DFT results

At the optPBE-vdW level, Zn-site Au (Au_Zn) (5-fold site) in Ba₂MgZn₃Ga₄ [No. 21] (1 in 9) (remark: doubtful: it includes the strain energy of another functional's geometry) shows an energy of substitution of -0.58 eV.
According to HSE06 hybrid DFT, the K₃NbO₂S₂ (110) surface [No. 42] (10.3 Å film) has an electron affinity of 2.34 eV.